Within PBEsol, silver diffusing along a symmetric Σ3 (112)[1-10] tilt grain boundary in BCC molybdenum (remark: the same calculation in r2SCAN missed its lab check) is found to have a segregation energy from its most stable site in bulk Mo (negative if bound) of -0.37 eV.